formula & symmetry & system & theory & remark & isotropic aggregate V$_S$ [km/s] & Θ$_D$ (elastic) [K] \\
\hline
Sc$_4$HfTaCo$_6$ & I4/mmm & - & DFT (PBEsol) & - & 2.714 & 368.9 \\
HfTi2Pt4Sb4 & Ama2 & - & PET-OMat-S (machine-learned potential) & - & 2.153 & 254.9 \\
Ni$_5$Cu & P$\bar{6}$m2 & - & r2SCAN meta-GGA & - & 2.999 & 453.5 \\
Ni2CuSn & P4/mmm & on the lattice of Pd2CuSn & r2SCAN meta-GGA & - & 2.047 & 272.9 \\
MnIrZn$_4$ & C2/m & - & r2SCAN meta-GGA & - & 2.777 & 384.4 \\
In$_2$SnSe & Amm2 & - & MACE-MPA-0 (machine-learned potential) & - & 1.159 & 119.5 \\
Ti8Fe6CoIr & I4/mmm & - & r2SCAN meta-GGA & doubtful & 3.425 & 476.2 \\
Fe$_9$Co$_2$Ni & P4/mmm & - & r2SCAN meta-GGA & - & 3.503 & 514.1 \\
Mn2Co3Ge & P-3m1 & at 6 GPa & DFT (PBEsol) & - & 3.569 & 534.6 \\
KAlSeS & P1 & - & PET-OMAD-S (machine-learned potential) & - & 1.712 & 188.2 \\
Pu$_4$LaCo$_3$ & I4/mcm & - & r2SCAN meta-GGA & doubtful & 0.881 & 106.7 \\
V$_2$Al & Cmcm & - & r2SCAN meta-GGA & - & 3.700 & 513.5 \\
In$_2$Al$_2$SeS$_3$ & C2/m & ordered, space group C2/m, 60% unlike pairs & MACE-MPA-0 (machine-learned potential) & - & 1.659 & 180.9 \\
Sr$_2$Ni$_4$Mg$_3$Zn$_3$ & P6/mmm & - & DFT (PBEsol) & - & 2.585 & 326.9 \\
SrFeSn$_2$Ge & I4mm & - & r2SCAN meta-GGA & - & 1.931 & 223.8 \\
CrPd$_9$Au$_2$ & I4/mmm & ordered, space group I4/mmm, 67% unlike pairs & MACE-MPA-0 (machine-learned potential) & - & 2.023 & 269.6 \\
HgCd2SSe2 & Imm2 & - & r2SCAN meta-GGA & - & 1.567 & 173.5 \\
Fe5Pt4Mn & P4/mmm & - & r2SCAN meta-GGA & - & 2.493 & 346.0 \\
CsHg & Pm$\bar{3}$m & - & DFT (PBEsol) & - & 0.825 & 78.20 \\
SrAg6Si2 & P4/mmm & on the lattice of CaAg6Si2 & HSE06 hybrid DFT & doubtful & 2.236 & 280.9 \\
Ru$_2$Co$_3$PtAl$_6$ & P4/mmm & - & DFT (PBEsol) & - & 3.524 & 504.4 \\
CaSbO3 & C2/m & - & DFT (PBEsol) & - & 3.159 & 443.4 \\
Mg3NbIr4 & I41/amd & - & PET-OMat-S (machine-learned potential) & - & 2.609 & 347.8 \\
PdPt$_3$Si$_4$ & Cc & - & PET-OMat-S (machine-learned potential) & - & 2.394 & 322.3 \\
Zn$_2$Si$_2$As$_3$Sb & C2 & - & DFT (PBEsol) & - & 2.876 & 335.9 \\
MgAgGaSe$_3$ & Cm & - & r2SCAN meta-GGA & - & 1.840 & 210.0 \\
Ba$_2$SrCaS$_4$ & P2/m & - & r2SCAN meta-GGA & - & 2.836 & 304.5 \\
Li$_2$SnI$_4$ & P1 & ordered, space group P1, 62% unlike pairs & PET-OMAD-S+D3(BJ) (machine-learned potential) & - & 1.303 & 139.4 \\
Sr$_3$As$_2$ & R$\bar{3}$c & - & r2SCAN meta-GGA & - & 2.005 & 199.7 \\
NiAu$_2$ & Cmmm & Cmmm ordering & MACE-MPA-0 (machine-learned potential) & - & 1.495 & 200.6 \\
Sc$_4$GeTe$_3$ & Pm$\bar{3}$m & ordered, space group Immm, 50% unlike pairs & MACE-MPA-0 (machine-learned potential) & - & 2.651 & 301.8 \\
TaCo & Cmcm & - & DFT (PBEsol) & - & 2.573 & 357.3 \\